Simulation summary

RbY2CuS4 (space group No. 63), cell parameters taken from KY2CuS4
functional: r2SCANh
computed energy gap: 1.74 eV

BiRuFe2O6 (space group No. 146)
functional: SevenNet-l3i5 (machine-learned potential)
G_VRH: 39.48 GPa
polycrystalline Young's modulus (Hill): 108.1 GPa
elastic stiffness constant C11: 208.5 GPa
elastic stiffness constant C12: 126.8 GPa
elastic stiffness constant C13: 105.5 GPa
elastic stiffness constant C33: 163.2 GPa

TiSi2O6 (space group C222), at 2 GPa
functional: PBEsol
remark: doubtful
conduction-band effective mass: 2.65 m_e

wurtzite tin carbide, +1.5% equibiaxial strain in (0001)
functional: PBEsol
atomic volume: 16.4 A^3/atom

PbZnSeTe (space group No. 160), pressure: 2 GPa
functional: PBE
average DOS within approximately ±0.2 eV of the Fermi level: 0.066 states/eV per atom

Cd2SbCl (space group No. 156)
functional: r2SCAN
computed energy gap: 0.00 eV

Pt3CoGeSi3 (space group No. 6), pressure: 16 GPa
functional: TPSS
average DOS within approximately ±0.2 eV of the Fermi level: 0.247 states/eV per atom

VWO5 (space group No. 107)
functional: revPBE
remark: doubtful: it includes the strain energy of another functional's geometry
formation energy per atom: -1.94 eV/atom